Calculated properties

Formula & System & Theory & Remark & Result \\
\hline
MoO$_{2}$(acac)* → MoO$_{2}$* + acac* on Mo(110) & acac: acetylacetonate & rev-vdW-DF2 & this method missed its lab check; the barrier may be too low, as DFT didn't follow the whole path; an earlier saddle may be higher & E$_{TS}$ − E$_{IS}$, with the adsorbed reactant as initial state 0.80 eV \\
the reaction SiH2Br2* → SiH2Br* + Br* on Si-terminated NbSi2(10-12) & - & rev-vdW-DF2 & this method missed its lab check; it probably has a faster way to split & E$_{TS}$ − E$_{IS}$, with the adsorbed reactant as initial state 0.14 eV; transition-state energy referenced to the vapour-phase reactant -0.92 eV \\
reaction HCOOH* → HCO* + OH* on Ru(0001) precovered with 1.3 PhEt per nm² & 1.59 nm² cell, PhEt: ethylbenzene & RPBE//rev-vdW-DF2 & - & E$_{TS}$ − E$_{IS}$, with the adsorbed reactant as initial state 0.50 eV \\
the reaction TaNF3* → TaF3* + N* on N-terminated ε-TaN(10-11) & - & r2SCAN+rVV10//rev-vdW-DF2 & the same calculation in rev-vdW-DF2 missed its lab check & E$_{TS}$ − E$_{IS}$, with the adsorbed reactant as initial state 4.24 eV \\
elementary step BHOC(CF$_{3}$)(CHC(CF$_{3}$)(O))* → BH* + hfac* over Rh(111) & hfac: hexafluoroacetylacetonate & optB88-vdW//rev-vdW-DF2 & the same calculation in rev-vdW-DF2 missed its lab check & E$_{TS}$ − E$_{IS}$, with the adsorbed reactant as initial state 1.29 eV \\
CH$_{3}$N(CH)CHCHN(CH$_{2}$)CH$_{2}$* dissociation to CH$_{3}$N(C)CHCHN(CH$_{2}$)CH$_{2}$* + H* on Ni-terminated δ-Ni$_{2}$Si(100) (cell axes ordered b < a < c) & - & rev-vdW-DF2 & this method missed its lab check & E$_{TS}$ − E$_{IS}$, with the adsorbed reactant as initial state 0.90 eV \\
the reaction Zn(C2H5)(hfac)* → Zn(C2H5)* + hfac* on Ir(111) & hfac: hexafluoroacetylacetonate & RPBE//rev-vdW-DF2 & the reactant is unbound in this method, so this means little & E$_{TS}$ − E$_{IS}$, with the adsorbed reactant as initial state 0.24 eV \\
CH$_{2}$NH_ad → CH$_{2}$N_ad + H_ad on PtSi (011) (Si-terminated, axes b < a < c) & - & optB88-vdW//rev-vdW-DF2 & the same calculation in rev-vdW-DF2 missed its lab check & E$_{TS}$ − E$_{IS}$, with the adsorbed reactant as initial state 1.48 eV; transition-state energy referenced to the vapour-phase reactant -0.51 eV \\